First-principles data

- an N vacancy near the interface of Al2O3 on GaN(0001), 1.5 Å into the GaN from interface 1, the Ga face, (0001), of GaN against Al2O3, total charge +1, reaction: the N vacancy + H2 → 2 H on its cations: HSE06 + transition-state theory with a kT/h prefactor (remark: one path at one site in one model; not checked against measurements) log₁₀ of the forward reaction rate (s⁻¹) including zero-point energy at 125 °C 3.1, log₁₀ of the forward reaction rate (s⁻¹) including zero-point energy at 400 °C 7.4, log10 of the ZPE-corrected reverse rate constant in s⁻¹ at 125 °C -9.5, log10 of the ZPE-corrected reverse rate constant in s⁻¹ at 400 °C -0.1
- c-boron nitride, C_B center, net charge +1 e: DFT-r2SCAN C self-force constant (same in all directions) 39.5 eV/Å²
- Cl substituting for Si at the coherent interface of C54 TiSi2(001) with O-terminated α-quartz SiO2(0001), substituting for Si 1.4 Å from the interface plane, one solute atom per 0.59 nm², matched at 1:1 surface cells, rotated by 0.1°, SiO2 strained by -2.9% and -3.4%, with a the shortest axis and c the longest: DFT-r2SCAN (remark: not checked against measurements; an idealized interface, with no sites tried inside the SiO2) segregation energy relative to a substitutional site in bulk TiSi2 (negative = favorable segregation) -1.49 eV
- molybdenum disilicide (I4/mmm, #139), C11b, uniaxial strain ⊥ (110), transverse lattice vectors fixed: RPBE (remark: past the first instability in r2SCAN) tensile stress (true) at 12% extension 31.2 GPa, tensile stress (true) at 15% extension 34.2 GPa, tensile stress (true) at 18% extension 36.0 GPa, tensile stress (true) at 21% extension 36.6 GPa, tensile stress (true) at 24% extension 36.5 GPa, tensile stress (true) at 27% extension 35.6 GPa